Task: estimate the PET-MAD-S 1.6 (machine-learned potential) result for Cu₂YLaGe₂ (space group P3̄m1, no. 164).
Answer: formation energy -0.78 eV/atom